{"compound": "conversion of surface-bound CH3CH2I to surface-bound CH3CHI and one H adatom on Ir(111) with acac preadsorbed at an areal density of 3.1 nm⁻²", "system": "1.61 nm² cell, acac: acetylacetonate", "method": "RPBE//rev-vdW-DF2", "remark": "the layer has a lower arrangement that the search missed; the layer rearranges into a higher form than its reference, and a lower one may exist; the search may have missed a lower arrangement of the layer", "apparent activation barrier, referenced to the gas-phase reactant [eV]": 3.51}
{"compound": "pristine InP(110)", "system": "surface In atom (bonded to 3 P, and to O of the adsorbate; 0.4 Å below the adsorbate-free surface's top heavy atom) beside intact adsorbed hexafluoroacetylacetone (enol), adsorbate coverage of 0.68 per nm²", "method": "r2SCAN+rVV10", "d_min(In–P) [Å]": 2.53, "largest bonded In–P distance [Å]": 2.59, "indium–oxygen bond distance to the adsorbate [Å]": 2.15}
{"compound": "alpha-beryllium oxide", "system": "F_O defect, N↑ − N↓ equivalent to 1 μB at q = -2 and 0 μB at q = -3, higher-lying local minimum at q = -2", "method": "HSE06", "remark": "it has rearranged away from the named sites; one charge is never the lowest (negative U); such energies were too low in their lab check", "vertical electron photoionization energy of the defect in charge state -3 [eV]": 3.62, "vertical PL energy, valence band hole captured by the defect at q = -3 [eV]": 5.95}
{"compound": "diamond cubic silicon", "system": "(S_Si + As_Si) complex, charge 0, spin 1/2, about Cs symmetry, nucleus: Si with 4 Si at 2.35 to 2.37 Å, 3.75 Å from the atom with the most spin, mean of 2 alike", "method": "r2SCAN on HSE06 geometries", "remark": "the cell is far too small for this state", "spin-up minus spin-down electron count in the atom's Voronoi cell [electrons]": 0.014}
{"compound": "platinum dialuminide", "space_group": "Fm-3m, No. 225", "system": "Cd_Pt defect", "method": "PBEsol on r2SCAN geometries", "remark": "not checked against measurements", "solution energy of Cd relative to bulk Cd and bulk Pt [eV]": 3.06}
{"compound": "aqueous cleavage of the Ti-N bond of Ti(NH2)3-NHTi(NH2)3 (a cluster model of a nitrogen-rich nitride of Ti) by acid hydrolysis with H3O⁺", "system": "3 more waters included explicitly, 1 mol dm⁻³ etchant, proceeds by hydrolysis", "method": "LC-ωPBE-D3(BJ)/SMD//B3LYP-D4", "remark": "this method missed its lab check; includes the metal's uptake of water; the metal may hold too few waters; forms with a further bridge, which can be much lower, were left out", "G(reactant complex) − G(separated reactants) at 25 °C [kJ/mol]": -544.7, "Gibbs free energy of activation for Ti–N bond cleavage at 25 °C relative to the separated reactants [kJ/mol]": -493.6, "ΔG(separated reactants → product complex) at 25 °C [kJ/mol]": -536.4}
{"compound": "amorphous In-Ga-Zn-O (In:Ga:Zn = 2:3:1)", "system": "Ga atom (bonded to 4 O; 2.95 Å from the defect) at interstitial H (charge -1; as a hydroxyl; nearest metals Ga at 2.3 Å, In at 2.8 Å, In at 2.8 Å, In at 2.9 Å and Ga at 2.9 Å)", "method": "r²SCAN", "remark": "such values missed their lab check; a learned potential made the glass; metals trap two of the electrons, and in HSE06 such forms are almost never as stable as charge +1; includes a lasting rearrangement of the glass", "C_Q(⁷¹Ga) [MHz]": 13.9, "η_Q": 0.32}
{"compound": "clean Mo(110)", "system": "surface Mo atom (bonded to 10 Mo, and to Cl of the adsorbate; level with the adsorbate-free surface's top heavy atom; one of 2 alike) beside intact adsorbed AlMeCl2, adsorbate coverage of 0.89 per nm²", "method": "RPBE ΔSCF on r2SCAN+rVV10 geometries", "remark": "its lab check passed, but had no case like this; at best metastable, as a reacted form is lower", "BE(Mo 3d5/2) relative to the Fermi edge with single-line experimental calibration [eV]": 227.74, "molybdenum 3d5/2 core-electron binding energy shift (ΔCEBE) from the same level in the substrate [eV]": -0.16}
{"compound": "2H-molybdenum ditelluride", "system": "Cd_Mo defect, at the chemical-potential limit giving the lowest formation energy, Δμ(Cd) = -1.03 eV, Δμ(Mo) = -0.92 eV (elemental references)", "method": "r2SCAN+rVV10 with HSE06 band edges", "remark": "not converged with the cell's size; not checked against measurements", "formation energy E_f of the defect with charge +2 for a Fermi level at the top of the valence band [eV]": 3.00}
{"compound": "clean W(110)", "system": "C atom (bonded to 3 H and Al) of intact adsorbed AlMe2(OiPr), adsorbate coverage of 0.88 per nm²", "method": "PBEsol ΔSCF on r2SCAN+rVV10 geometries", "remark": "its lab check passed, but had no case like this; at best metastable, as a reacted form is lower", "BE(C 1s) relative to the Fermi edge with single-line experimental calibration [eV]": 283.46}
{"compound": "hafnon (hafnium silicate)", "system": "Ge_Hf defect, charge +1, spin 1/2, about C1 symmetry, nucleus: O with 1 Si at 1.67 Å and 1 Hf at 2.16 Å, with the most spin", "method": "HSE06", "¹⁷O hyperfine coupling (A_xx + A_yy + A_zz)/3 [MHz]": -48.2, "¹⁷O dipolar hyperfine coupling T (A∥ = a_iso + 2T) [MHz]": -115, "¹⁷O NQCC [MHz]": -12.6, "quadrupolar asymmetry parameter η_Q": 0.67, "spin-up minus spin-down electron count in the atom's Voronoi cell [electrons]": 0.737, "atomic s spin population ρ_s (PAW sphere) [electrons]": 0.011}
{"compound": "polar orthorhombic (Pca21) HfO2 with Al on 6.25% of the cation sites and Nb on 6.25% of the cation sites", "system": "ε_xx = ε_yy = 0% referred to the polar phase's (001) plane, this phase's own lowest-energy orientation, one SQS realization, Hf28Al2Nb2O64", "method": "PBEsol", "remark": "not checked against measurements", "theoretical bandgap energy (counting any defect levels) [eV]": 3.16}
{"compound": "elementary step cyclo[CCH(O)CHCHCH]* → cyclo[CCHCHCHCH]* + O* on the Cu(111) surface", "method": "rev-vdW-DF2", "remark": "not checked against measurements", "ΔE_r (each adsorbed species calculated separately) [eV]": -0.20}
{"compound": "aqueous species PtCl(OH)2(H2O)⁻", "system": "SP-4 geometry, singlet spin state", "method": "ωB97M-V/SMD//B3LYP-D4 with no outer waters", "platinum–chlorine Wiberg bond order (WBO)": 0.43, "lowest Pt–OH Wiberg bond index": 0.45, "highest WBI among the Pt–OH bonds": 0.54, "Wiberg bond index for Pt–O(aqua)": 0.26}
{"compound": "hydroxylated cubic bixbyite In2O3(111) (3.4 bridging OH/nm²)", "system": "N atom (in H3N2; bonded to H and N, and to 2 In of the surface) of the adsorbed product of the step OH* + N2H4 → NHNH2* + H2O, adsorbate coverage of 0.56 per nm²", "method": "r2SCAN on r2SCAN+rVV10 geometries", "remark": "the product may have lower forms", "ground-state q_Bader(N) [e]": -0.88, "N Bader charge (core-hole state, incl. hole charge) [e]": -0.86, "Bader electron gain ΔN of the adsorbate in response to core ionization (overestimates the transferred charge)": 0.38}
{"compound": "clean m-HfO2(-111)", "system": "N atom (in C6H4N3; bonded to C and N, and to Hf of the surface) of reacted benzotriazole (split into C6H4N3 (on Hf) and H (on O)), adsorbate coverage of 0.76 per nm²", "method": "HSE06 ΔSCF on r2SCAN+rVV10 geometries", "remark": "its lab check passed, but had no case like this; other products may be lower", "N 1s binding energy (referenced to the vacuum level of the adsorbate-free surface, calibrated to one measured line) [eV]": 404.50}
{"compound": "wurtzite gallium nitride", "space_group": "P63mc, No. 186", "system": "(Be_i + P_N) complex, charge +1, spin 1/2, about Cs symmetry, nucleus: Ga with 4 N at 1.93 to 2.02 Å, 3.74 Å from the atom with the most spin, mean of 2 alike", "method": "DD-PBE0 on HSE06 geometries", "remark": "this charge is never the stable one", "⁶⁹Ga nuclear quadrupole coupling eQV_zz/h [MHz]": 23.6, "spin-up minus spin-down electron count in the atom's Voronoi cell [electrons]": 0.010}
{"compound": "phosphorus", "space_group": "Cmce, No. 64", "system": "black phosphorus structure, a < c < b, shear on (010) along [101], other stresses relaxed", "method": "r2SCAN+rVV10", "ΔV/V_0 at shear strain γ = 15.8% [%]": 2.1, "ΔV/V_0 at shear strain γ = 17.5% [%]": 2.5}
{"compound": "ordered Hf0.5Zr0.5O2", "space_group": "Pc, No. 7", "system": "(H_i + C_O) complex, O site, 2 Hf + 1 Zr neighbours at a mean 2.11 Å, net moment 1 μB at charge 0 and 0 μB at charge -1, metastable form at charge -1", "method": "DD-r2SCAN", "remark": "one charge is never the lowest (negative U)", "(0/1−) charge transition level above the VBM [eV]": 3.24, "(0/1−) charge transition level below the CBM [eV]": 3.09}
{"compound": "aqueous-phase hydrolysis of the Si-Ge linkage by H3O⁺ in the Si(GeH3)3-GeH3 cluster representing SiGe", "system": "reactants plus 3 explicit H2O, etchant conc. 1 M, direct non-adduct route", "method": "ωB97M-V/C-PCM//B3LYP-D4", "remark": "this method missed its lab check; probably too high, as the hydronium must stay beside the bond; ωB97M-V's barriers for Ge and SiGe are far above those from measured etch rates", "free energy of activation ΔG_act (25 °C, max. rise from reactants or any prior minimum) [kJ/mol]": 214.0, "log10 of the Eyring rate constant per bond (s⁻¹) at 25 °C and 1 M etchant": -24.7}
{"compound": "clean m-ZrO2(-111)", "system": "Cl atom (bonded to Ta; Cl-Ta 2.32 Å) of intact adsorbed TaCl5, adsorbate coverage of 0.75 per nm²", "method": "r2SCAN+rVV10", "vertical position with respect to the top non-H surface atom prior to adsorption [Å]": 4.1}
{"compound": "an extra In atom in densified amorphous SiO2", "system": "charge +1, Fermi level at mid-gap, mean over cells' lowest sites", "method": "r²SCAN", "remark": "not checked against measurements; the glass is a bond-switching model", "insertion energy relative to bulk In [eV]": 0.53, "solution energy relative to an isolated In atom [eV]": -1.87}
{"compound": "zero-bias junction of w-ZnO(0001) with O-terminated IrO2(101) on both sides", "system": "8 cation planes thick, rutile IrO2 strained to fit the film, abrupt single-domain model, planes counted from the interface that the polarization points away from", "method": "r2SCAN+rVV10", "remark": "not checked against measurements", "out-of-plane polar displacement of cations relative to anions in cation layer 1 [Å]": 0.60, "out-of-plane polar displacement of cations relative to anions in cation layer 2 [Å]": 0.61, "out-of-plane polar displacement of cations relative to anions in cation layer 3 [Å]": 0.60, "out-of-plane polar displacement of cations relative to anions in cation layer 4 [Å]": 0.60, "out-of-plane polar displacement of cations relative to anions in cation layer 5 [Å]": 0.60, "out-of-plane polar displacement of cations relative to anions in cation layer 6 [Å]": 0.60}
{"compound": "(10-10) surface of β-Si3N4 terminated by NH2 (4.5 nm⁻²) and NH (4.5 nm⁻²)", "system": "etch step (*N)3Si(NH2) + HCl(g) → (*N)3SiCl + NH3(g) (HCl replacing NH2), computational cell spanning 1.32 nm² in the surface plane", "method": "r2SCAN+rVV10", "remark": "this method missed its lab check on barriers; a higher saddle may lie on the way; a lower path may exist; a proton is already shared or passed in the adsorbed state; the saddle covers only a later part of the step", "E_a (from the adsorbed state) [eV]": 1.37}
{"compound": "amorphous In-Ga-Zn-O (In:Ga:Zn = 3:1:1)", "system": "Ga atom (bonded to 4 O; 3.94 Å from the defect) at interstitial H (charge +1; as a hydroxyl; nearest metals In at 2.6 Å, In at 2.6 Å, In at 2.6 Å, Ga at 2.7 Å and In at 2.8 Å)", "method": "r²SCAN", "remark": "such values missed their lab check; a learned potential made the glass; includes a lasting rearrangement of the glass", "C_Q(⁷¹Ga) [MHz]": -14.4, "η_Q": 0.80}
{"compound": "quartz (silica)", "space_group": "P3221, No. 154", "system": "(S_O + F_O) complex, charge 0, spin 1/2, about C1 symmetry, nucleus: O with 2 Si at 1.60 to 1.61 Å, 2.97 Å from the atom with the most spin", "method": "DD-PBE0 on HSE06 geometries", "remark": "this charge is never the stable one", "¹⁷O hyperfine coupling (A_xx + A_yy + A_zz)/3 [MHz]": -55.5, "¹⁷O dipolar hyperfine coupling T (A∥ = a_iso + 2T) [MHz]": -6.92, "¹⁷O NQCC [MHz]": -5.85, "spin-up minus spin-down electron count in the atom's Voronoi cell [electrons]": 0.082}
{"compound": "P42/nmc tetragonal HfO2 containing 6.25% scandium and 6.25% phosphorus on the metal sites", "system": "fully relaxed Hf28Sc2P2O64 supercell, one special quasi-random structure", "method": "r2SCAN+rVV10", "remark": "the tetragonal cell is distorted, and is tetragonal only on average; the cell is held, and may deform if free", "effective polar phonon wavenumber [cm-1]": 213}
{"compound": "In-Ga-O in the amorphous phase (In:Ga at. ratio 1:5)", "system": "O atom (bonded to 1 In and 2 Ga at 1.86 to 2.07 Å), sample 4, generated by quenching, no defect introduced", "method": "r2SCAN with semicore states", "remark": "such values missed their lab check; a learned potential made the glass", "NQCC C_Q for ¹⁷O [MHz]": 5.64}
{"compound": "cobalt disilicide", "space_group": "Fm-3m, No. 225", "system": "In randomly substituted for Si, c = 12.1/100 per lattice site, or 18% relative to Si sites only", "method": "PBEsol", "typical d_NN(In–In) [Å]": 2.86, "typical distance d(In–Co) to the closest Co atom [Å]": 2.51, "typical distance d(In–Si) to the closest Si atom [Å]": 2.74, "typical d_NN(Co–Co) [Å]": 3.59, "typical distance d(Co–Si) to the closest Si atom [Å]": 2.25, "typical d_NN(Si–Si) [Å]": 2.56}
{"compound": "amorphous In-Ga-Zn-O (In:Ga:Zn = 3:1:2)", "system": "O atom (bonded to 1 In, 1 Ga and 2 Zn; to 1 In and 3 Zn without the defect; 2.79 Å from the defect) at interstitial H (charge +1; as a hydroxyl; nearest metals Ga at 2.3 Å, In at 2.7 Å, In at 2.7 Å, In at 2.9 Å and In at 2.9 Å)", "method": "r²SCAN", "remark": "not checked against measurements; a learned potential made the glass; includes a lasting rearrangement of the glass; without the cell's charged background, about 0.2 eV higher per unit of positive charge; with the core hole its sign may differ", "initial-state ΔBE(O 1s) vs. the O mean in the defect-free film [eV]": -0.07, "initial-state contribution to the O 1s binding energy shift, referenced to the same atom with no defect present [eV]": 0.46}
{"compound": "W(NtBu)2(NMe2)2 adsorbed on a free monolayer of MoS2, with one top S in 16 missing", "system": "0.72 intact molecules per nm²", "method": "RPBE-D3//r2SCAN+rVV10", "remark": "not checked against measurements; the gap nearly closes, so it's sensitive to the cell and method", "E_ad (negative values indicate attraction to the surface) [eV]": -1.01}
{"compound": "antipolar orthorhombic (Pbca) Hf0.5Zr0.5O2", "system": "clamped to the polar phase's (101) plane at +3% biaxial strain, in its own lowest orientation, one quasi-random Hf16Zr16O64 cell", "method": "HSE06 on r2SCAN+rVV10 geometries", "remark": "not checked against measurements", "highest occupied level relative to that of the polar Pca2_1 film, aligned at the anions [eV]": -0.08, "CBO with respect to the polar Pca21 film, aligned at the anions [eV]": -0.18}